Simulation summary

According to r²SCAN+rVV10 shifted to the HSE06 gap, RbAuGeS3 [C2/m] has a calculated onset–gap separation (E_onset − E_gap) of 0.38 eV, a direct absorption onset at α = 10 μm⁻¹ of 3.64 eV, a direct optical absorption coefficient α at λ = 589 nm of 0.00 per μm and a η_max of an ideal 0.5 μm thick solar cell (direct transitions only) of 5.4 %.
At the DFT-r2SCAN level, Eu2ZnP2 [Cmc2_1] shows a ⟨V_Bader⟩(Eu) of 20.9 Å³, a ⟨V_Bader⟩(Zn) of 15.1 Å³ and a ⟨V_Bader⟩(P) of 30.3 Å³.